Simulation summary

[r²SCAN] Ag4Au4Ga (#139): minimum Au–Ga interatomic distance = 2.81 Å, NN Ag–Ag separation = 2.83 Å
[r²SCAN+rVV10] C9H14O4S (#2): average electron effective mass = 12.00 m₀
[r²SCAN shifted to the HSE06 gap] Al2MgO16Si6 (#1): n (λ = 589 nm, E at 37° to c) = 1.47, refractive index at 589 nm for light polarized at 40° to b = 1.47, principal refractive index at 589 nm (32° from a) = 1.48
[r²SCAN+U+rVV10] Br9Rb3V2 (#194): heat of formation = -1.50 eV per atom
[r²SCAN] Y2ZrN3 (I4/mmm): light transmittance τv of a 10 nm layer = 91 %, hyperbolic bandwidth = 0.00 eV, absorptive part ε2 of the interband dielectric function averaged from 800 to 2500 nm = 0.49
[r²SCAN] AgCuSn2Y2 (#6): minimum Cu–Sn interatomic distance = 2.76 Å, minimum Y–Cu interatomic distance = 2.80 Å, minimum Ag–Sn interatomic distance = 2.85 Å
[r²SCAN] CaGaLa2 (#63): ρλ along the worst axis = 82.6 ×10⁻¹⁶ Ω m²
[r²SCAN+U+rVV10] Br6MnSnSr (#163): energy above the ground-state hull = 62 meV/atom, volumetric mass density = 4.24 g cm⁻³, formation enthalpy with spin-orbit coupling = -1.437 eV per atom